Simulation summary

With GGA-PBEsol, we obtain for MnCr2GeTe6 (R3) a unit cell dimension a of 6.891 Å and a unit cell dimension c of 18.21 Å.
With LDA, we obtain for a strontium substitutional on magnesium (Sr_Mg) in wurtzite MgTe (1 in 24) a theoretical largest energy gap near the Fermi level of 2.193 eV and a theoretical energy separation between the highest filled and lowest empty states of 2.193 eV. Experiment gives undoped MgTe (β, wurtzite, P63mc) a band gap of 3.49 eV (direct).
With HSE12s, we obtain for TiTaO4(001) (#14) (10.1 Å film) (remark: doubtful: it includes the strain energy of another functional's geometry) a surface energy of 1.46 J m⁻².
With r2SCAN+D3(BJ), we obtain for S substituting for O in Nb2O2F3 (C2/c) (1 in 8) a N(E) within ~0.4 eV of E_F of 0.297 states/eV per atom.
Calculations on a gallium substitutional on zinc (Ga_Zn) (next to 6 Ag and 2 Au) in AuAg5Zn6 (#65) (1 in 18) with PET-OMat-S (machine-learned potential) yield a substitution energy of 0.15 eV.
With mBEEF, we obtain for a (100) film of SrPtAuSn2 (about 9 Å thick (on the ordered crystal's own axes), with In for the outermost Sn) a work function φ of 3.95 eV.
With r²SCAN, we obtain for Mn3B2 (#127) (remark: doubtful: it includes the strain energy of another functional's geometry) an enthalpy of formation of -0.28 eV atom⁻¹.
With optPBE-vdW, we obtain for the (11-20) surface of Ti4SiC2Sb (P-6m2) (7.8 Å film) a N(E) within ~0.2 eV of E_F of 0.537 states/eV per atom.